InAu2Mg7 in I4/mmm, tetragonal, neutral Mg-on-Au antisite defect, 50-atom cell, μi = μi(pure element); GAM; formation energy: 1.46 eV
Sn2Si6C7Ge in Cm, monoclinic, neutral Ge-on-Sn antisite defect (site 1 of 2), 32-atom cell, μi = μi(pure element); DFT-PBEsol; formation energy: -1.04 eV
W3V2CN4 in P3m1, trigonal, neutral vacancy on the N sublattice (site 3 of 4), 40-atom cell, μi = μi(pure element); r²SCAN+SOC; formation energy: 0.30 eV
Pt4HfSe9Te in P3m1, trigonal, neutral vacancy on the Se sublattice (site 1 of 9), 45-atom cell, μi = μi(pure element); MACE-MPA-0 (machine-learned potential) (remark: doubtful: it includes the strain energy of another functional's geometry); formation energy: 1.47 eV
ordered Sn0.0625Ge0.375Si0.5625 in Pm, monoclinic, neutral H interstitial, 32-atom cell, μi = μi(pure element); rev-vdW-DF2 (remark: doubtful: it includes the strain energy of another functional's geometry); formation energy: 1.51 eV
HfScLuO5 in Cmc2_1, orthorhombic, neutral Hf-on-Sc antisite defect, 32-atom cell, μi = μi(pure element); DFT-r2SCAN (remark: doubtful); formation energy: 2.54 eV
MoTiZr2C4 in C2/m, monoclinic, neutral vacancy on the Ti sublattice, 32-atom cell, μi = μi(pure element); DFT-r2SCAN; formation energy: 6.87 eV
AuPd14Zr in P4/mmm, tetragonal, neutral Au-on-Pd antisite defect (site 5 of 5), 32-atom cell, μi = μi(pure element); DFT-HSE06 (remark: doubtful: it includes the strain energy of another functional's geometry); formation energy: -0.13 eV
Au6SrBa2 in P-31m, trigonal, neutral Sr-on-Ba antisite defect, 27-atom cell, μi = μi(pure element); DFT (LDA) (remark: doubtful: it includes the strain energy of another functional's geometry); formation energy: 0.18 eV
Ga4AgIr3La2 in P-4m2, tetragonal, neutral vacancy on the Ga sublattice (site 2 of 3), 30-atom cell, μi = μi(pure element); SOGGA (remark: doubtful: it includes the strain energy of another functional's geometry); formation energy: 2.57 eV
Y2SiSe in P4/mmm, neutral Si vacancy, 32-atom cell, from the pure elements; DFT-HSE06 (remark: doubtful: it includes the strain energy of another functional's geometry); formation energy: 1.65 eV
HgSn5Se6 in C2/m, monoclinic, neutral vacancy on the Sn sublattice (site 1 of 3), 36-atom cell, μi = μi(pure element); GAM (remark: doubtful: it includes the strain energy of another functional's geometry); formation energy: 0.01 eV